Computed values

a 5-atom Ir cluster on a free monolayer of MoS2, with one top S in 16 missing, lowest heaped or upright form by r²SCAN+rVV10 -> shortest Ir-Ir distance within the cluster 2.37 Å, shortest distance to a surface S atom 2.29 Å, net Bader charge on the cluster 0.28 e, net Hirshfeld spin moment on the cluster 2.7 μB, adhesion energy against the free cluster frozen in this shape (positive if bound) 8.75 eV
4-atom iridium nucleus on the clean RuO2(110) surface, energetically preferred flat adsorption geometry by PBEsol (remark: the slab's magnetism may be an artefact) -> shortest Ir-Ir distance within the cluster 2.36 Å, shortest distance to a surface O atom 1.92 Å, net Bader charge on the cluster 1.28 e, net Hirshfeld spin moment on the cluster 0.4 μB, adhesion energy against the free cluster frozen in this shape (positive if bound) 9.21 eV
iridium cluster containing 4 atoms, supported on tantalum(110), energetically preferred flat adsorption geometry by r²SCAN+rVV10 -> shortest Ir-Ir distance within the cluster 2.76 Å, shortest distance to a surface Ta atom 2.46 Å, net Bader charge on the cluster -4.04 e, net Hirshfeld spin moment on the cluster 0.0 μB, adhesion energy against the free cluster frozen in this shape (positive if bound) 26.57 eV
Ir_2 on single-layer WSe2, energetically preferred 3D or upright adsorption geometry by r²SCAN+rVV10 (remark: its magnetic state differs between methods) -> shortest Ir-Ir distance within the cluster 2.29 Å, shortest distance to a surface Se atom 2.42 Å, net Bader charge on the cluster -0.11 e, net Hirshfeld spin moment on the cluster 3.2 μB, adhesion energy against the free cluster frozen in this shape (positive if bound) 2.42 eV